Computed values

wurtzite CdSe (P63mc), interstitial N; r²SCAN+rVV10 (remark: the spin is unsure; a lower state may be missing); unpaired electrons (charge +1): 2; unpaired electrons (charge 0): 1; unpaired electrons (charge -1): 0.0; local moment on the N atom (charge +1, in its PAW sphere): 0.71 μB; local moment on the N atom (charge 0, in its PAW sphere): 0.51 μB
ordered Ga0.125Al0.875N (Cm), platinum incorporated on the aluminum sublattice, alloy with ordered site occupancy, 2a crystallographic site with 4 adjacent nitrogen atoms, 1.90 Å away on average; r2SCAN (remark: the spin is unsure); unpaired electrons (charge -3): 0.0; local moment on the Pt atom (charge +2, in its PAW sphere): 0.42 μB; local moment on the Pt atom (charge +1, in its PAW sphere): 0.87 μB; local moment on the Pt atom (charge 0, in its PAW sphere): 1.40 μB; local moment on the Pt atom (charge -1, in its PAW sphere): 0.98 μB; local moment on the Pt atom (charge -2, in its PAW sphere): 0.52 μB